Formula & Symmetry & Functional & Result \\
\hline
Y2CSb & P6_3/mmc & DFT (r2SCAN) & avg. Bader vol. (Y) 15.4 Å3; avg. Bader vol. (C) 21.1 Å3; avg. Bader vol. (Sb) 36.7 Å3 \\
Nb14MoPd & P4/mmm & DFT (r2SCAN) & avg. Bader vol. (Nb) 17.3 Å3; avg. Bader vol. (Mo) 19.1 Å3; avg. Bader vol. (Pd) 20.7 Å3 \\